DFT results

## Bi2O3 [P21/c], electrons
HSE06 + spin-orbit coupling results
S at carrier concentration 1e+18 cm⁻³ and T = 300 K: -625 μV/K
S at carrier concentration 1e+19 cm⁻³ and T = 300 K: -427 μV/K
S at carrier concentration 1e+20 cm⁻³ and T = 300 K: -236 μV/K
S at carrier concentration 1e+21 cm⁻³ and T = 300 K: -71 μV/K

## Ba3B2N4 [P2_12_12_1], hole carriers
r2SCAN + spin-orbit coupling results
remark: The holes are so heavy that they may hop rather than move in bands, which the calculation assumes
S at carrier concentration 1e+18 cm⁻³ and T = 300 K: 753 μV/K
S at carrier concentration 1e+19 cm⁻³ and T = 300 K: 555 μV/K
S at carrier concentration 1e+20 cm⁻³ and T = 300 K: 357 μV/K
S at carrier concentration 1e+21 cm⁻³ and T = 300 K: 160 μV/K

## La2MgZnS5 [Cmc2_1], hole carriers
HSE06 + spin-orbit coupling results
S at carrier concentration 1e+18 cm⁻³ and T = 300 K: 477 μV/K
S at carrier concentration 1e+19 cm⁻³ and T = 300 K: 285 μV/K
S at carrier concentration 1e+20 cm⁻³ and T = 300 K: 140 μV/K
S at carrier concentration 1e+21 cm⁻³ and T = 300 K: 49 μV/K

## Ba2Bi2O5 [P2_1/c], negative charge carriers (e⁻)
r2SCAN + spin-orbit coupling results
S at carrier concentration 1e+18 cm⁻³ and T = 300 K: -434 μV/K
S at carrier concentration 1e+19 cm⁻³ and T = 300 K: -242 μV/K
S at carrier concentration 1e+20 cm⁻³ and T = 300 K: -87 μV/K
S at carrier concentration 1e+21 cm⁻³ and T = 300 K: -21 μV/K

## CuSCN [P6_3mc], negative charge carriers (e⁻)
r2SCAN + spin-orbit coupling results
S at carrier concentration 1e+18 cm⁻³ and T = 300 K: -623 μV/K
S at carrier concentration 1e+19 cm⁻³ and T = 300 K: -426 μV/K
S at carrier concentration 1e+20 cm⁻³ and T = 300 K: -241 μV/K
S at carrier concentration 1e+21 cm⁻³ and T = 300 K: -88 μV/K

## NbO2 [P2_1/c], hole carriers
r2SCAN + spin-orbit coupling results
remark: The undoped crystal's own electrons and holes change the coefficient by 10 μV/K or more up to 10¹⁹ per cm³ at 600 K and up to 10²⁰ at 900 K, and the second set's often at heavier doping and lower temperature too. Those values, of which some even have their sign reversed, hang on the gap, and on giving electrons and holes the same relaxation time. r2SCAN usually makes a gap too narrow. HSE06 gives these bands a gap of 1.16 eV
S at carrier concentration 1e+18 cm⁻³ and T = 300 K: 622 μV/K
S at carrier concentration 1e+19 cm⁻³ and T = 300 K: 429 μV/K
S at carrier concentration 1e+20 cm⁻³ and T = 300 K: 238 μV/K
S at carrier concentration 1e+21 cm⁻³ and T = 300 K: 93 μV/K

## Zr2TiSe6 [C2/m], hole carriers
r2SCAN + spin-orbit coupling results
remark: The undoped crystal's own electrons and holes change the coefficient by 10 μV/K or more up to 10¹⁹ per cm³ at 300 K, up to 10²⁰ at 600 K and up to 10²⁰ at 900 K, and the second set's often at heavier doping and lower temperature too. Those values hang on the gap, and on giving electrons and holes the same relaxation time. r2SCAN usually makes a gap too narrow. HSE06 gives these bands a gap of 0.47 eV
S at carrier concentration 1e+18 cm⁻³ and T = 300 K: 125 μV/K
S at carrier concentration 1e+19 cm⁻³ and T = 300 K: 206 μV/K
S at carrier concentration 1e+20 cm⁻³ and T = 300 K: 102 μV/K
S at carrier concentration 1e+21 cm⁻³ and T = 300 K: 30 μV/K

## Ge3Sb4O12 [I-43d], hole carriers
HSE06 + spin-orbit coupling results
S at carrier concentration 1e+18 cm⁻³ and T = 300 K: 678 μV/K
S at carrier concentration 1e+19 cm⁻³ and T = 300 K: 480 μV/K
S at carrier concentration 1e+20 cm⁻³ and T = 300 K: 284 μV/K
S at carrier concentration 1e+21 cm⁻³ and T = 300 K: 99 μV/K

## CaNb2O6 [C2/m], negative charge carriers (e⁻)
HSE06 + spin-orbit coupling results
S at carrier concentration 1e+18 cm⁻³ and T = 300 K: -565 μV/K
S at carrier concentration 1e+19 cm⁻³ and T = 300 K: -368 μV/K
S at carrier concentration 1e+20 cm⁻³ and T = 300 K: -182 μV/K
S at carrier concentration 1e+21 cm⁻³ and T = 300 K: -61 μV/K

## MgCd4Se5 [R3m], holes
HSE06 + spin-orbit coupling results
S at carrier concentration 1e+18 cm⁻³ and T = 300 K: 451 μV/K
S at carrier concentration 1e+19 cm⁻³ and T = 300 K: 258 μV/K
S at carrier concentration 1e+20 cm⁻³ and T = 300 K: 108 μV/K
S at carrier concentration 1e+21 cm⁻³ and T = 300 K: 42 μV/K

## NaI [Fm-3m], negative charge carriers (e⁻)
HSE06 + spin-orbit coupling results
S at carrier concentration 1e+18 cm⁻³ and T = 300 K: -326 μV/K
S at carrier concentration 1e+19 cm⁻³ and T = 300 K: -146 μV/K
S at carrier concentration 1e+20 cm⁻³ and T = 300 K: -39 μV/K

## rhombohedral GaF3, hole carriers
r2SCAN + spin-orbit coupling results
remark: The holes are so heavy that they may hop rather than move in bands, which the calculation assumes
S at carrier concentration 1e+18 cm⁻³ and T = 300 K: 860 μV/K
S at carrier concentration 1e+19 cm⁻³ and T = 300 K: 661 μV/K
S at carrier concentration 1e+20 cm⁻³ and T = 300 K: 463 μV/K
S at carrier concentration 1e+21 cm⁻³ and T = 300 K: 267 μV/K

## ZrSnTe4 [Cmc21], holes
r2SCAN + spin-orbit coupling results
remark: The undoped crystal's own electrons and holes change the coefficient by 10 μV/K or more up to 10¹⁹ per cm³ at 600 K and up to 10²⁰ at 900 K, and the second set's often at heavier doping and lower temperature too. Those values hang on the gap, and on giving electrons and holes the same relaxation time. r2SCAN usually makes a gap too narrow. HSE06 gives these bands a gap of 0.50 eV
S at carrier concentration 1e+18 cm⁻³ and T = 300 K: 372 μV/K
S at carrier concentration 1e+19 cm⁻³ and T = 300 K: 192 μV/K
S at carrier concentration 1e+20 cm⁻³ and T = 300 K: 64 μV/K
S at carrier concentration 1e+21 cm⁻³ and T = 300 K: 24 μV/K

## AgPSe3 [C2/m], hole carriers
r2SCAN + spin-orbit coupling results
remark: The undoped crystal's own electrons and holes change the coefficient by 10 μV/K or more up to 10¹⁹ per cm³ at 900 K, and the second set's often at heavier doping and lower temperature too. Those values hang on the gap, and on giving electrons and holes the same relaxation time. r2SCAN usually makes a gap too narrow. HSE06 gives these bands a gap of 1.53 eV
S at carrier concentration 1e+18 cm⁻³ and T = 300 K: 636 μV/K
S at carrier concentration 1e+19 cm⁻³ and T = 300 K: 438 μV/K
S at carrier concentration 1e+20 cm⁻³ and T = 300 K: 244 μV/K
S at carrier concentration 1e+21 cm⁻³ and T = 300 K: 76 μV/K

## Cu2BeSnTe4 [I-4], hole carriers
r2SCAN + spin-orbit coupling results
remark: The undoped crystal's own electrons and holes change the coefficient by 10 μV/K or more up to 10¹⁸ per cm³ at 300 K, up to 10¹⁹ at 600 K and up to 10²⁰ at 900 K, and the second set's often at heavier doping and lower temperature too. Those values, of which some even have their sign reversed, hang on the gap, and on giving electrons and holes the same relaxation time. r2SCAN usually makes a gap too narrow. HSE06 gives these bands a gap of 0.57 eV
S at carrier concentration 1e+18 cm⁻³ and T = 300 K: 99 μV/K
S at carrier concentration 1e+19 cm⁻³ and T = 300 K: 222 μV/K
S at carrier concentration 1e+20 cm⁻³ and T = 300 K: 95 μV/K
S at carrier concentration 1e+21 cm⁻³ and T = 300 K: 35 μV/K

## InGa5As4 [R3m], negative charge carriers (e⁻)
r2SCAN + spin-orbit coupling results
remark: The undoped crystal's own electrons and holes change the coefficient by 10 μV/K or more up to 10²¹ per cm³ at 300 K, up to 10²¹ at 600 K and up to 10²¹ at 900 K, and the second set's often at heavier doping and lower temperature too. Those values hang on the overlap, and on giving electrons and holes the same relaxation time. r2SCAN can close a real gap. HSE06 gives these bands no gap
S at carrier concentration 1e+18 cm⁻³ and T = 300 K: -4 μV/K
S at carrier concentration 1e+19 cm⁻³ and T = 300 K: -4 μV/K
S at carrier concentration 1e+20 cm⁻³ and T = 300 K: -4 μV/K
S at carrier concentration 1e+21 cm⁻³ and T = 300 K: -2 μV/K

## TmAgSn [P6_3mc], hole carriers
r2SCAN + spin-orbit coupling results
remark: The undoped crystal's own electrons and holes change the coefficient by 10 μV/K or more up to 10²⁰ per cm³ at 300 K, up to 10²¹ at 600 K and up to 10²¹ at 900 K, and the second set's often at heavier doping and lower temperature too. Those values, of which some even have their sign reversed, hang on the overlap, and on giving electrons and holes the same relaxation time. r2SCAN can close a real gap. In the DFT code and without spin-orbit coupling, HSE06 gives these bands no gap
S at carrier concentration 1e+18 cm⁻³ and T = 300 K: -14 μV/K
S at carrier concentration 1e+19 cm⁻³ and T = 300 K: -14 μV/K
S at carrier concentration 1e+20 cm⁻³ and T = 300 K: -14 μV/K
S at carrier concentration 1e+21 cm⁻³ and T = 300 K: 5 μV/K

## CaP2N4 [Cc], hole carriers
HSE06 + spin-orbit coupling results
S at carrier concentration 1e+18 cm⁻³ and T = 300 K: 612 μV/K
S at carrier concentration 1e+19 cm⁻³ and T = 300 K: 414 μV/K
S at carrier concentration 1e+20 cm⁻³ and T = 300 K: 226 μV/K
S at carrier concentration 1e+21 cm⁻³ and T = 300 K: 85 μV/K

## Ca2Nb2O7 [C2/m], holes
HSE06 + spin-orbit coupling results
S at carrier concentration 1e+18 cm⁻³ and T = 300 K: 732 μV/K
S at carrier concentration 1e+19 cm⁻³ and T = 300 K: 534 μV/K
S at carrier concentration 1e+20 cm⁻³ and T = 300 K: 339 μV/K
S at carrier concentration 1e+21 cm⁻³ and T = 300 K: 166 μV/K

## Mg2GeO4 [Pnma], holes
HSE06 + spin-orbit coupling results
S at carrier concentration 1e+18 cm⁻³ and T = 300 K: 676 μV/K
S at carrier concentration 1e+19 cm⁻³ and T = 300 K: 478 μV/K
S at carrier concentration 1e+20 cm⁻³ and T = 300 K: 282 μV/K
S at carrier concentration 1e+21 cm⁻³ and T = 300 K: 110 μV/K

## Ba4Nb2O9 [P6_3/m], negative charge carriers (e⁻)
HSE06 + spin-orbit coupling results
S at carrier concentration 1e+18 cm⁻³ and T = 300 K: -602 μV/K
S at carrier concentration 1e+19 cm⁻³ and T = 300 K: -405 μV/K
S at carrier concentration 1e+20 cm⁻³ and T = 300 K: -212 μV/K
S at carrier concentration 1e+21 cm⁻³ and T = 300 K: -59 μV/K

## CdZnSn2As4 [I-4], negative charge carriers (e⁻)
HSE06 + spin-orbit coupling results
S at carrier concentration 1e+18 cm⁻³ and T = 300 K: -108 μV/K
S at carrier concentration 1e+19 cm⁻³ and T = 300 K: -37 μV/K

## paratellurite (TeO2), hole carriers
r2SCAN + spin-orbit coupling results
S at carrier concentration 1e+18 cm⁻³ and T = 300 K: 728 μV/K
S at carrier concentration 1e+19 cm⁻³ and T = 300 K: 529 μV/K
S at carrier concentration 1e+20 cm⁻³ and T = 300 K: 332 μV/K
S at carrier concentration 1e+21 cm⁻³ and T = 300 K: 145 μV/K

## Y5ScN6 [C2/m], hole carriers
HSE06 + spin-orbit coupling results
S at carrier concentration 1e+18 cm⁻³ and T = 300 K: 490 μV/K
S at carrier concentration 1e+19 cm⁻³ and T = 300 K: 297 μV/K
S at carrier concentration 1e+20 cm⁻³ and T = 300 K: 138 μV/K
S at carrier concentration 1e+21 cm⁻³ and T = 300 K: 41 μV/K